First-principles data

## CoInIrS4 (P21/m, #11)
r²SCAN+rVV10 results
ΔEf: -0.56 eV per atom

## Y4InN5 (P4/mmm, #123)
DFT-r2SCAN results
ΔEf: -1.38 eV per atom

## FeCoPt2 (P4/mmm, #123)
DFT-r2SCAN results
modulus of rigidity (G): 96 GPa
Young's modulus E: 252 GPa

## CuBS2 (C222, #21)
DFT-r2SCAN results
ΔEf: -0.41 eV per atom

## Ni2Sc2O5 (P-3m1, #164)
r²SCAN+U results
magnetic moment: 0.00 μB/atom

## Ba2CoO4 (P21/c, #14)
r²SCAN+U results
magnetic moment: 0.00 μB/atom

## Mn3Fe4Pd (Fmmm, #69), (011) surface
DFT-r2SCAN results
surface energy: 1.74 J/m²

## AgInI2 (I4/mcm)
DFT-r2SCAN results
cell volume per atom: 33.9 Å3/atom

## TiCr3Al2 (P-3m1, #164), (10-14) surface
DFT-r2SCAN results
WF: 4.17 eV

## MgSnP2 (Pmc21)
DFT-r2SCAN results
cell volume per atom: 24.9 Å3/atom

## BeGeW2Te6 (P1)
r²SCAN+rVV10 results
ΔEf: -0.12 eV per atom

## Li3GaP2 (Cmce, #64)
DFT-r2SCAN results
magnetic moment: 0.00 μB/atom

## ZnGa2SiN4 (Pmn21, #31), compare: mixture
BEEF-vdW against the same mixture relaxed again results
ΔE vs. competing-phase mixture (BEEF-vdW): 2 meV atom⁻¹

## HfTi2 (P6/mmm, #191), (10-11) surface
DFT-r2SCAN results
WF: 3.93 eV

## RhSiSb (P1, #1)
r²SCAN+rVV10 results
ΔEf: -0.46 eV per atom

## TiSi3 (P21/m, #11)
DFT-r2SCAN results
magnetic moment: 0.00 μB/atom

## KNdAg6Sc3NbO12 (P312, #149)
DFT-r2SCAN results
cell volume per atom: 15.1 Å3/atom

## pseudobrookite-type magnesium dititanate, without spin polarization
r²SCAN+U results
mass per unit volume: 3.64 g/cm³
experimental value: MgTi2O5 (Cmcm): density = 3.66 g/cm³

## FeScRuO5 (P21/c, #14)
r²SCAN+U results
ΔEf: -2.16 eV per atom

## NaCl-type cadmium telluride, (221) surface
r²SCAN+rVV10 results
remark: perhaps lowered by a distortion
surface energy: 0.49 J/m²

## Zr2Ge3 (Fdd2, #43)
DFT-r2SCAN results
mass per unit volume: 7.09 g/cm³
decomposition energy (negative if stable): 115 meV atom⁻¹
crystal binding energy relative to isolated atoms: 5.21 eV per atom
total DOS at the Fermi energy: 0.29 per eV per atom

## Zr9C (P-3m1)
DFT-r2SCAN results
cell volume per atom: 21.7 Å3/atom

## BaSb2Te4 (Pnma, #62), without spin polarization
HSEsol results
ΔEf: -0.67 eV per atom

## CoPdBe (I4mm, #107)
DFT-r2SCAN results
calculated band gap Eg: 0.00 eV